According to HSE06, monoclinic Mo10AlSn (No. 12) has a volume of 15.7 Å³ per atom. At the WC level, tetragonal PdAgSn4 (No. 123) shows a volume of 23.6 Å³ per atom. According to SevenNet-0 (machine-learned potential), hexagonal CaMoB4 (No. 191) has a bulk modulus of 154 GPa. According to PBEsol, tetragonal LaIrGe (No. 129) has a density of states within about 0.2 eV of the Fermi level of 0.743 states/eV per atom, a shear modulus (Hill average) of 42.33 GPa, a Young's modulus (Hill average) of 107.7 GPa, an elastic constant C11 of 179.7 GPa, an elastic constant C12 of 79.58 GPa and an elastic constant C13 of 47.90 GPa. According to PBEsol, In2LuAlSe4S2 (P1) has a longitudinal speed of sound in a polycrystal of 4.317 km/s, a transverse speed of sound in a polycrystal of 2.168 km/s and an elastic Debye temperature of 254.1 K. According to r²SCAN, Ba3Hf2S7 (I4/mmm) has a formation energy of -2.22 eV per atom. At the r2SCAN+D3(BJ)-ATM level, tetragonal LaBi2O4Br (No. 123) (uniaxially strained by +1.6% along [100]) shows a lowest optical phonon at the zone centre (negative if imaginary) of 51.53 cm⁻¹, a mean electronic relative permittivity of 5.521 and a long-wavelength refractive index (mean over directions) of 2.350. At the r²SCAN level, tetragonal Al2SbBi (No. 122) shows a calculated smallest direct gap of 1.014 eV. At the r²SCAN level, trigonal V2Fe (No. 164) shows a lowest optical phonon at the zone centre (negative if imaginary) of 248.1 cm⁻¹. At the PBEsol level, tetragonal V2TaIr (No. 131) shows a density of states within about 0.2 eV of the Fermi level of 0.725 states/eV per atom, a shear modulus (Hill average) of 124.9 GPa, a Young's modulus (Hill average) of 321.9 GPa, an elastic constant C11 of 487.1 GPa, an elastic constant C12 of 141.3 GPa and an elastic constant C13 of 139.8 GPa. At the SevenNet-l3i5 (machine-learned potential) level, V2Mn3Si (R-3m) shows an elastic constant C44 of 65.84 GPa, a Poisson's ratio (Hill average) of 0.318, a longitudinal speed of sound in a polycrystal of 6.470 km/s, a transverse speed of sound in a polycrystal of 3.340 km/s and an elastic Debye temperature of 483.9 K. At the GW (G₀W₀@PBE) level, tetragonal RbLiSe (No. 129) (lattice fixed to that of KLiSe) shows a calculated smallest direct gap of 4.452 eV. According to DD-r2SCANH, trigonal yttrium monoaluminate (No. 156) has a calculated smallest direct gap of 5.886 eV. According to SevenNet-l3i5 (machine-learned potential), Li4HfS4 (I-42m) has a lowest optical phonon at the zone centre (negative if imaginary) of 118.4 cm⁻¹. At the PBEsol level, monoclinic BeCdSn2SbAs3 (No. 8) ((001)-plane biaxial strain: -2.4%) shows a lowest optical phonon at the zone centre (negative if imaginary) of 47.48 cm⁻¹. According to r²SCAN, VW (Pm-3m) has a density of 13.52 g/cm³, a mean distance to the nearest neighbour of 2.655 Å, a lattice constant a of 3.066 Å and a shortest distance from W to another atom of 2.655 Å.